First-principles data

1. gold (Au), (001) face, 14.6 Å thick layer: PET-OMAD-S (machine-learned potential) E_surf 1.21 J m-2; vs experimental value: Au (fcc, Fm-3m): mean surface energy 1.4 J/m²
2. ω-Zr (space group P6/mmm), (0001) surface, 5.2 Å film: PBE E_surf 2.07 J m-2; vs experimental value: Zr (α (hcp), P63/mmc): mean surface energy 1.9 J/m²
3. Ni₃Fe (space group Pmmn, #59), (100) face, 6.0 Å thick layer: SevenNet-l3i5 (machine-learned potential) E_surf 2.16 J m-2
4. fluorite-type AuIn₂, (110) face, 11.5 Å thick layer: PBEsol E_surf 0.74 J m-2
5. MgAg2Cd (space group Fm-3m), (110) surface, 4.7 Å film: LDA E_surf 1.17 J m-2
6. rhodium (Rh), (311) face, 6.8 Å thick layer: BLYP E_surf 1.84 J m-2
7. Ni₂GeSi (space group P2₁, #4), (001) face, 14.1 Å thick layer: PBE E_surf 0.69 J m-2
8. aluminum arsenide (AlAs), (110) face, 6.0 Å thick layer: MS2 E_surf 0.94 J m-2
9. tungsten digermanide (WGe₂) (space group I4/mmm, #139), (001) face, 16.4 Å thick layer: PET-MAD-S 1.6 (machine-learned potential) E_surf 1.33 J m-2
10. Ag3In2BiO6 (space group C2/m), (010) surface, 5.1 Å film: r2SCAN (remark: doubtful: it includes the strain energy of another functional's geometry) E_surf 0.97 J m-2
11. Zn₅S₄Se (space group Imm2, #44), (100) face, 5.7 Å thick layer: PBEsol E_surf 0.54 J m-2
12. YSc₃InN₅ (space group Imm2, #44), (010) face, 4.6 Å thick layer: PET-OMAD-S (machine-learned potential) E_surf 1.07 J m-2